Q: What does DFT-r2SCAN give for Sc2InAl5N8 (Pm)?
A: The a is 5.087 Å, the unit-cell parameter b is 3.251 Å and the unit cell dimension c is 11.48 Å.

Q: What does DFT-r2SCAN give for Zr substituting for Au in β-Ti3Au (Pm-3n) (12.5% Zr)?
A: The a is 5.112 Å, the avg. dopant–NN distance (12 neighbors) is 2.904 Å and the atomic volume change ΔΩ/Ω0 is 1.464 %.